Calculations on ScGa$_3$Al$_2$ (space group P$\bar{3}$m1) with r²SCAN yield a solar absorptance of a flat surface of 22 %, a negative of the ratio of the real to the imaginary part of the permittivity at 633 nm of 0.69, a reflectivity R(λ = 633 nm) of 77 %, a visible light transmission (VLT) at 10 nm film thickness of 10 %, a reflectance contrast between polarisations at 633 nm of 1 points and a plasma frequency anisotropy ω$_p$,mid/ω$_p$,max along the principal axes of 1.